Calculated properties

At the r2SCAN+D3(BJ) level, a 2D sheet of SnPt2S6 [C2/m] (2 monolayers) shows an ionization potential of 6.38 eV.